| crystal | space group | case | theory | remark | result |
|---|---|---|---|---|---|
| LaPd2SbP | Cmme | lithium incorporated on the palladium sublattice (5-fold site), 1 in 12 | DFT (r2SCAN) | - | a 6.407 Å; b-axis lattice constant 6.414 Å; unit-cell parameter c 10.00 Å; average of the 5 shortest interatomic distances from the doping site 2.531 Å; change in average atomic volume 0.080 % |
| Ba5V5O14 | P-3m1 | Y substituting for Ba (9-fold site), 1 in 5 | DFT (r2SCAN) | doubtful | a 5.717 Å; unit-cell parameter c 12.00 Å; average of the 9 shortest interatomic distances from the doping site 2.724 Å; change in average atomic volume -2.196 % |
| HfTa2Se6 | C2/m | - | r2SCAN+D3(BJ) | - | a 13.91 Å; b-axis lattice constant 3.561 Å; unit-cell parameter c 8.803 Å; density 8.161 g/cc; mean NN distance 2.601 Å; angle between the a and c axes of the conventional cell 108.8 ° |
| PdAl2 | Fm-3m | mercury incorporated on the aluminum sublattice, 1 in 32 | DFT (r2SCAN) | - | a 5.918 Å; average of the 4 shortest interatomic distances from the doping site 2.706 Å; change in average atomic volume 0.820 % |